First-principles data

| formula | system | method | remark | E<sub>B</sub>(Ir 4f7/2) (E<sub>F</sub> = 0, calibrated to one experimental line) [eV] | binding energy offset of the iridium 4f7/2 photoemission peak from the substrate's own peak [eV] |
|---|---|---|---|---|---|
| 0.25 ML O(fcc)/Ir(111)-(2×2) | surface Ir atom (bonded to O and 9 Ir, and to C of the adsorbate; 1.2 Å below the adsorbate-free surface's top heavy atom; one of 2 alike) beside reacted Mo(CO)6 (split into C5MoO5 (on Ir and O) and CO (on Ir)), at a coverage of 0.98/nm² | PBEsol ΔSCF on r²SCAN+rVV10 geometries | its lab check passed, but had no case like this; other products may be lower | 60.75 | -0.06 |